Compound, Space group, Functional, Unscreened Drude plasma energy [eV], Lowest of the three principal unscreened plasma energies [eV], Lowest-energy plasmon [eV], Solar absorptance αs (opaque) [%], Luminous transmittance of a 10 nm thick film [%], Spectral width of the indefinite-permittivity range [eV]
BaIr2Cu, R3m, r2SCAN meta-GGA, 4.39, 1.43, 9.70, 52, 33, 0.47